{"formula": "β-trisilicon tetranitride", "case": "at 10 GPa", "xc": "WC", "mh* (harmonic average over directions) [m₀]": 0.982}
{"formula": "GaIn2ScN4", "sg": "No. 8", "case": "-1.5% biaxial strain in the (001) plane", "xc": "GLLB-SC", "remark": "doubtful", "mh* (harmonic average over directions) [m₀]": 1.177}
{"formula": "ordered Mo0.5W0.5Te2", "sg": "No. 187", "xc": "MS2", "remark": "doubtful", "mh* (harmonic average over directions) [m₀]": 0.525}
{"formula": "FeScBi2O6", "sg": "No. 146", "xc": "DFT-PBEsol", "mh* (harmonic average over directions) [m₀]": 3.295, "maximum site-projected spin moment [μB]": 3.938}
{"formula": "ordered K0.5Na0.5Br", "sg": "No. 164", "case": "on the lattice of KAgBr2", "xc": "DFT-r2SCAN", "mh* (harmonic average over directions) [m₀]": 1.151}
{"formula": "ordered Sn0.5Ge0.5Te", "sg": "No. 11", "xc": "DFT (LDA)", "remark": "doubtful: the gap is so narrow that the bands may be inverted", "mh* (harmonic average over directions) [m₀]": 0.093}
{"formula": "Mg2CdO3", "sg": "C2/m", "xc": "DFT-PBEsol", "remark": "doubtful", "mh* (harmonic average over directions) [m₀]": 1.732}
{"formula": "P2SiWO8", "sg": "No. 6", "xc": "rev-vdW-DF2", "mh* (harmonic average over directions) [m₀]": 1.214}
{"formula": "Al5AgS8", "sg": "No. 216", "case": "at 3 GPa", "xc": "optB88-vdW", "mh* (harmonic average over directions) [m₀]": 0.995}
{"formula": "ordered GaSe0.25S0.75", "case": "ultrathin sheet, +0.8% uniaxial strain in its plane, at right angles to a shortest lattice vector", "xc": "DFT-r2SCAN", "remark": "doubtful", "mh* (harmonic average over directions) [m₀]": 2.578}
{"formula": "AlGa3TlP5", "sg": "No. 160", "xc": "LAK", "mh* (harmonic average over directions) [m₀]": 0.319}
{"formula": "ordered Hf0.25Zr0.75O2", "sg": "No. 115", "xc": "DFT-PBE", "remark": "doubtful", "mh* (harmonic average over directions) [m₀]": 1.601}